With r2SCAN, we obtain for RuRh7As4 (No. 215) a ρ of 10.09 g/cm³, an energy above the convex hull of competing phases of 33 meV/atom, a cohesive energy of 5.11 eV atom⁻¹ and a DOS at EF of 0.48 per eV per atom. With r2SCAN, we obtain for SrRuO4 (I41/a) a ρ of 4.80 g/cm³, an energy above the convex hull of competing phases of -2 meV/atom and a cohesive energy of 5.05 eV atom⁻¹. Calculations on CuUO3Cl (Imma) with r2SCAN+rVV10 yield a ρ of 6.00 g/cm³, an energy above the convex hull of competing phases of 102 meV/atom and a cohesive energy of 5.63 eV atom⁻¹. With r2SCAN, we obtain for KLaNi4Si4 (P4/mmm) a ρ of 4.91 g/cm³, an energy above the convex hull of competing phases of 141 meV/atom, a cohesive energy of 4.66 eV atom⁻¹ and a DOS at EF of 0.69 per eV per atom. With r2SCAN, we obtain for TiPt2 (No. 71) a ρ of 15.90 g/cm³, an energy above the convex hull of competing phases of 43 meV/atom, a cohesive energy of 6.29 eV atom⁻¹ and a DOS at EF of 0.57 per eV per atom. Calculations on K5Pd7Sc5Te19 (P3m1) with r2SCAN+rVV10 yield a ρ of 6.03 g/cm³, an energy above the convex hull of competing phases of 31 meV/atom, a cohesive energy of 3.86 eV atom⁻¹ and a DOS at EF of 0.24 per eV per atom. Calculations on MgHf4Nb6Sn4C8 (No. 10) with r2SCAN yield a ρ of 8.69 g/cm³, an energy above the convex hull of competing phases of 82 meV/atom, a cohesive energy of 6.69 eV atom⁻¹ and a DOS at EF of 0.33 per eV per atom. With r2SCAN+rVV10, we obtain for Ag2MoO4 (No. 63) a ρ of 6.00 g/cm³, an energy above the convex hull of competing phases of 28 meV/atom and a cohesive energy of 4.69 eV atom⁻¹. As measured, Ag2MoO4 (Fd-3m) has a density of 6.18 g/cm³. With r2SCAN+rVV10, we obtain for LiSrSc2Zn6 (No. 160) a ρ of 5.01 g/cm³, a cohesive energy of 2.51 eV atom⁻¹ and a DOS at EF of 0.51 per eV per atom. Calculations on Hf2Zr2Tl3B3 (P3m1) with r2SCAN yield a ρ of 11.05 g/cm³, a cohesive energy of 5.38 eV atom⁻¹ and a DOS at EF of 0.278 per eV per atom. Calculations on Al3SbTe6 (P-31c) with r2SCAN+rVV10 yield a ρ of 3.83 g/cm³ and a cohesive energy of 3.29 eV atom⁻¹. Calculations on SrCa2Ni3 (No. 12) with r2SCAN+rVV10 yield a ρ of 3.70 g/cm³, an energy above the convex hull of competing phases of 28 meV/atom, a cohesive energy of 3.58 eV atom⁻¹ and a DOS at EF of 0.60 per eV per atom. Calculations on W7Ni8Pd9 (No. 47) with r2SCAN yield a ρ of 13.88 g/cm³, a cohesive energy of 5.43 eV atom⁻¹ and a DOS at EF of 0.48 per eV per atom. With r2SCAN, we obtain for MgThN2 (No. 166) a ρ of 7.98 g/cm³, an energy above the convex hull of competing phases of 137 meV/atom and a cohesive energy of 5.63 eV atom⁻¹. Calculations on Mg12Zn7Al2 (No. 65) with r2SCAN yield a ρ of 3.43 g/cm³, an energy above the convex hull of competing phases of 33 meV/atom, a cohesive energy of 1.87 eV atom⁻¹ and a DOS at EF of 0.33 per eV per atom. Calculations on ordered Ta5Te2.5Se6.5 (No. 36) with r2SCAN+rVV10 yield a ρ of 9.15 g/cm³, an energy above the convex hull of competing phases of 20 meV/atom, a cohesive energy of 5.45 eV atom⁻¹ and a DOS at EF of 0.32 per eV per atom. With r2SCAN, we obtain for LaIrBr (No. 164) a ρ of 7.58 g/cm³, an energy above the convex hull of competing phases of -26 meV/atom, a cohesive energy of 5.63 eV atom⁻¹ and a DOS at EF of 0.23 per eV per atom. With r2SCAN+rVV10, we obtain for TiSn2O6 (No. 60) a ρ of 6.27 g/cm³, an energy above the convex hull of competing phases of 15 meV/atom and a cohesive energy of 5.63 eV atom⁻¹. With r2SCAN+rVV10, we obtain for K2H2C(CO3) (No. 2) a ρ of 2.12 g/cm³ and a cohesive energy of 4.71 eV atom⁻¹. With r2SCAN, we obtain for Ag7Ga6Te13 (No. 20) a ρ of 5.89 g/cm³, an energy above the convex hull of competing phases of 12 meV/atom, a cohesive energy of 2.87 eV atom⁻¹ and a DOS at EF of 0.17 per eV per atom. Calculations on CdBeSe2 (No. 122) with r2SCAN+rVV10 yield a ρ of 5.28 g/cm³, an energy above the convex hull of competing phases of 22 meV/atom and a cohesive energy of 3.46 eV atom⁻¹. Calculations on TaNbO5 (C2) with r2SCAN yield a ρ of 6.99 g/cm³, an energy above the convex hull of competing phases of 3 meV/atom and a cohesive energy of 7.07 eV atom⁻¹. With r2SCAN, we obtain for NiHf2S4 (No. 164) a ρ of 6.80 g/cm³, an energy above the convex hull of competing phases of 23 meV/atom, a cohesive energy of 5.69 eV atom⁻¹ and a DOS at EF of 0.02 per eV per atom. With r2SCANh, we obtain for Bi8Ga14HfRuO36 (P2) a ρ of 7.34 g/cm³. With r2SCAN, we obtain for CaMo3Se4 (No. 2) a ρ of 5.85 g/cm³, an energy above the convex hull of competing phases of 36 meV/atom and a cohesive energy of 4.60 eV atom⁻¹. Calculations on Ca6MgCu22 (No. 225) with BEEF-vdW yield a ρ of 5.65 g/cm³, an energy above the convex hull of competing phases of 18 meV/atom and a DOS at EF of 0.39 per eV per atom. Calculations on Ba4Zn5As4O3 (No. 53) with r2SCAN yield a ρ of 5.95 g/cm³, an energy above the convex hull of competing phases of 24 meV/atom and a cohesive energy of 3.64 eV atom⁻¹. With r2SCAN, we obtain for Sr5Ru8O24(O2)2 (No. 2) a ρ of 4.87 g/cm³, an energy above the convex hull of competing phases of 34 meV/atom and a cohesive energy of 4.98 eV atom⁻¹. With r2SCAN, we obtain for Ag20Bi2RhThF32 (I-42m) a ρ of 7.05 g/cm³, an energy above the convex hull of competing phases of 59 meV/atom and a cohesive energy of 3.46 eV atom⁻¹. Calculations on RbPb2BiSe4 (R-3m) with r2SCAN yield a ρ of 6.79 g/cm³, an energy above the convex hull of competing phases of 4 meV/atom and a cohesive energy of 3.13 eV atom⁻¹. Calculations on Cs2MgTe2 (No. 58) with r2SCAN+rVV10 yield a ρ of 3.85 g/cm³ and a cohesive energy of 2.83 eV atom⁻¹. Calculations on chalcopyrite-type CuPN2 with r2SCAN yield a ρ of 5.32 g/cm³ and a cohesive energy of 4.48 eV atom⁻¹.